Calculated properties

When Nb2CS2 (R-3m) is calculated with r2SCAN+rVV10, the average phonon frequency of the Nb atoms is 188 cm⁻¹, the average phonon frequency of the C atoms is 563 cm⁻¹ and the average phonon frequency of the S atoms is 289 cm⁻¹.
When valence-band holes in orthorhombic Sb2S3 is calculated with HSE06 + SOC, the Seebeck coefficient (1e+18 cm⁻³ doping, 900 K) is 722 uV/K, the Seebeck coefficient (1e+19 cm⁻³ doping, 900 K) is 525 uV/K, the Seebeck coefficient (1e+20 cm⁻³ doping, 900 K) is 332 uV/K and the Seebeck coefficient (1e+21 cm⁻³ doping, 900 K) is 164 uV/K.